r²SCAN predicts that the vanadium boride V2B in P4_2/mnm, tetragonal has a formation energy from the elements of -0.18 eV/atom.

r²SCAN predicts that the cobalt aluminum oxide CoAlO3 in R3c, rhombohedral has a formation energy from the elements of -2.31 eV/atom.

In the lab, BeCl2 (phase not stated) shows a formation enthalpy of -498.1 kJ/mol (298 K). r²SCAN+rVV10 predicts that β-BeCl2 has a formation energy from the elements of -1.71 eV/atom.

When WO2 (P21/c) is measured, the formation enthalpy is -589.5 kJ/mol (298.15 K). r²SCAN+U gives monoclinic WO2 in P21/c a formation energy from the elements of -1.95 eV/atom.

r²SCAN gives the strontium nickel hydride SrNiH3 in Pm-3m, cubic a formation energy from the elements of -0.46 eV/atom.

r²SCAN+rVV10 gives Rb2BrCl5 in Pmn21 a formation energy from the elements of -1.30 eV/atom.

r²SCAN gives the iron ruthenium silicide Fe4RuSi5 in R-3m, rhombohedral a formation energy from the elements of -0.32 eV/atom.

r²SCAN gives MoSb2O6 in Aea2, orthorhombic a formation energy from the elements of -1.70 eV/atom.

r²SCAN gives Mo2GeAs in P-6m2 a formation energy from the elements of -0.18 eV/atom.

r²SCAN gives Tl2SbTe in Fm-3m, cubic a formation energy from the elements of 0.08 eV/atom.

r²SCAN+rVV10 predicts that the strontium protactinium phosphide Sr2PaP3 in C2/m, monoclinic has a formation energy from the elements of -1.42 eV/atom.

When SnS (Pnma) is measured, the formation enthalpy is -100.4 kJ/mol (298 K, marked uncertain). r²SCAN+rVV10 predicts that the tin sulfide SnS in P4_12_12, tetragonal has a formation energy from the elements of -0.48 eV/atom.

Experiment gives CoTe (P63/mmc) a formation enthalpy of -37.6 kJ/mol (NiAs type, 298 K). r²SCAN gives CoTe in P63/mmc a formation energy from the elements of -0.04 eV/atom.

r²SCAN+U gives Cs5Tl3Ni8Cr12O48 in R3 a formation energy from the elements of -1.69 eV/atom.

GGA-PBEsol predicts that the barium silver oxide Ba2AgO3 in Immm, orthorhombic has a formation energy from the elements of -1.93 eV/atom.

r²SCAN gives the copper scandium telluride CuScTe2 in P3m1, trigonal a formation energy from the elements of -0.90 eV/atom.

HSE predicts that the yttrium silver gold telluride Y3Ag2AuTe6 in P31m, trigonal has a formation energy from the elements of -1.08 eV/atom.

r²SCAN predicts that intermetallic CaY4Ni2Bi in I4/mcm, tetragonal has a formation energy from the elements of -0.45 eV/atom.

HSE predicts that the copper cadmium aluminum sulfide CuCdAlS3 in Cm, monoclinic has a formation energy from the elements of -0.89 eV/atom.

Experimentally, CaO2 (I4/mmm) has a formation enthalpy of -661 kJ/mol (298 K). rev-vdW-DF2 predicts that the calcium oxide CaO2 in Cmce, orthorhombic has a formation energy from the elements of -2.15 eV/atom.

r²SCAN gives K3SrScTi3O10 in Pm a formation energy from the elements of -3.03 eV/atom.

optB86b-vdW gives the rubidium oxide Rb3O in C2/m, monoclinic a formation energy from the elements of -0.82 eV/atom.

r²SCAN predicts that intermetallic BaSn in Cmcm, orthorhombic has a formation energy from the elements of -0.85 eV/atom.

r²SCAN+rVV10 predicts that RbB4N4 in P-6m2, hexagonal has a formation energy from the elements of -1.24 eV/atom.

r²SCAN predicts that Ti3C2Se in P6_3/mmc, hexagonal has a formation energy from the elements of -1.13 eV/atom.

rev-vdW-DF2 predicts that Hg3S2O7 in C2/c, monoclinic (no spin) has a formation energy from the elements of -0.97 eV/atom.

r²SCAN+rVV10 gives KSbO2 in Pbcm, orthorhombic a formation energy from the elements of -1.67 eV/atom.

r²SCAN predicts that the holmium tungsten oxide Ho6WO12 in R-3, rhombohedral has a formation energy from the elements of -3.67 eV/atom.

r²SCAN+rVV10 gives intermetallic Ba2CaBi2 in Pnma, orthorhombic a formation energy from the elements of -1.15 eV/atom.

r²SCAN predicts that intermetallic ScRu2Al in Fm-3m, cubic has a formation energy from the elements of -0.60 eV/atom.

r²SCAN gives BeB2S4 in I-4, tetragonal a formation energy from the elements of -0.67 eV/atom.

r²SCAN+rVV10 predicts that CuCdPt2O6 in Cmmm has a formation energy from the elements of -0.89 eV/atom.